DFT results

Interstitial C at the 90° Shockley partial in Si (Fd-3m) (Burgers vector 1/6⟨112⟩, line along ⟨110⟩, glide plane (111), core structure: glide set, with the single-period reconstruction, one defect per 15.4 Å of line) was studied in HSE06 on r²SCAN geometries (remark: not checked against measurements), where its most stable charge state (at the core, Fermi level at mid-gap) equals 0.00 e, its most stable charge state (in the bulk, Fermi level at mid-gap) equals 0.00 e, its transition level above the bulk valence band (0/-1, at the core) equals 0.72 eV, its transition level above the bulk valence band (-1/-2, at the core) equals 0.90 eV, its transition level above the bulk valence band (+1/0, in the bulk) equals 0.32 eV and its transition level above the bulk valence band (0/-1, in the bulk) equals 1.02 eV.